[HSE] K4UO5 (P-1): calculated band-gap energy = 4.05 eV
[PBE barriers and bonds in kinetic Monte Carlo] Ag on Ag(100), at 412 K and 100 ML/s: log10(island count per cm2) = 12.62, fraction of the seed layer still exposed at 1 ML = 6.73 %